Calculated properties

1. rutile (titanium(IV) oxide), platinum on the titanium site (PtTi), charge -1, spin 1/2, about D2h symmetry, nucleus: Pt with 6 O at 2.02 to 2.08 Å, part of the defect and with the most spin: DD-PBE0 on HSE06 geometries (remark: transition-metal guests' couplings missed their lab check; the orbital term is left out, and may be large) anisotropic ¹⁹⁵Pt hyperfine coupling constant b (A∥ = a + 2b) 172 MHz